Sb3AsS6, Te atom occupying a S lattice site (Te_S) (site 4 of 6) in a sheet, substituted fraction x = 1/18
functional: hybrid DFT (HSE06)
remark: doubtful: the cell isn't fully relaxed
ionization potential (IP): 6.13 eV

CuAg2Mg (I4/mmm, no. 139), (100) face, t_film = 8.0 Å
functional: hybrid DFT (HSE06)
computed band gap: 0.00 eV

NiRhMg4 (P4/mmm, no. 123)
functional: DFT (PBEsol)
bulk elastic modulus: 66 GPa

ordered Cd0.75Hg0.25Se0.25S0.75 (Amm2, no. 38)
functional: PBEsol+D3
remark: doubtful: the gap is so narrow that the bands may be inverted
orientationally averaged effective hole mass (harmonic average): 0.107 mₑ

SnPb2SSe2 (Imm2, no. 44), (010) face, t_film = 12.0 Å
functional: DFT (PBEsol)
CBM depth below vacuum: 3.61 eV

AlPtW3Nb3 (R3, no. 146)
functional: vdW-DF
remark: doubtful: it includes the strain energy of another functional's geometry
ΔHf: -0.11 eV atom⁻¹

Bi2Sb4Se9 (P-1, no. 2)
functional: HSE06+D3
volume per atom: 27.9 Å³/atom

GaRhLa (P6_3/mmc, no. 194), (11-20) face, t_film = 4.4 Å
functional: SOGGA
remark: doubtful
DOS near EF (about ±0.2 eV): 0.665 states/eV per atom